Simulation summary

When a (0001) slab of GeSb2Te4 in R3m is calculated with HSE06, as a correction to r²SCAN+rVV10 (remark: from the mean of two unlike faces), the ionization energy (HSE06) is 4.59 eV and the HSE06 electron affinity of the most stable surface is 4.39 eV.
We ran HSE06, as a correction to r²SCAN+rVV10 on the (010) surface of Sb3AsS6 in Pmc21 (remark: a learned potential puts a cut that couldn't be used 0.07 J/m² lower) and found that its ionization energy (HSE06) is 6.71 eV and its depth of the HSE06 conduction band minimum below the vacuum level is 5.27 eV.
When a (01-12) slab of F6NiV in R-3 is calculated with HSE06, as a correction to r²SCAN+rVV10 (remark: about 0.6 eV more on a face of like energy), the ionization energy (HSE06) is 9.16 eV and the depth of the HSE06 conduction band minimum below the vacuum level is 5.84 eV.
When a (010) slab of CdInSbTe in Pmn2_1 (against: water) is calculated with HSE06, as a correction to r²SCAN+rVV10, the ionization energy (HSE06) is 5.01 eV and the depth of the HSE06 conduction band minimum below the vacuum level is 3.97 eV.
When a (0001) slab of Cl6Na2Zr in R-3 is calculated with HSE06, as a correction to r²SCAN+rVV10, the ionization energy (HSE06) is 8.85 eV and the HSE06 electron affinity of the most stable surface is 3.94 eV.
We ran HSE06, as a correction to r²SCAN+rVV10 on a (010) slab of CsHgS3Y in Cmcm (atoms: as cut) and found that its ionization energy (HSE06) is 3.39 eV and its depth of the HSE06 conduction band minimum below the vacuum level is 0.27 eV.
When a (120) slab of CdGa2S2Se2 in C2 is calculated with HSE06, as a correction to r²SCAN+rVV10, the ionization energy (HSE06) is 6.87 eV and the depth of the HSE06 conduction band minimum below the vacuum level is 4.01 eV.
We ran HSE06, as a correction to r²SCAN+rVV10 on a (21-34) slab of AlIn3O6 in R-3 and found that its ionization energy (HSE06) is 7.01 eV and its HSE06 electron affinity of the most stable surface is 3.62 eV.
We ran HSE06, as a correction to r²SCAN+rVV10 on the (110) surface of AgZnGaSe3 in I-42d and found that its ionization energy (HSE06) is 6.05 eV and its HSE06 electron affinity of the most stable surface is 4.39 eV.
We ran HSE06, as a correction to r²SCAN+rVV10 on the (110) surface of Sr2CaZr3O9 in P4/mmm (atoms: as cut, against: GaAs) and found that its ionization energy (HSE06) is 9.25 eV and its depth of the HSE06 conduction band minimum below the vacuum level is 4.37 eV.
We ran HSE06, as a correction to r²SCAN+rVV10 on the (100) surface of MgInGaTe4 in I-4 (remark: about 0.5 eV less on a face of like energy) and found that its ionization energy (HSE06) is 6.21 eV and its HSE06 electron affinity of the most stable surface is 4.21 eV.
We ran HSE06, as a correction to r²SCAN+rVV10 on the (100) surface of Ca4Ta6O19 in I23 (remark: about 1.0 eV less on a face of like energy) and found that its ionization energy (HSE06) is 8.60 eV and its depth of the HSE06 conduction band minimum below the vacuum level is 4.27 eV.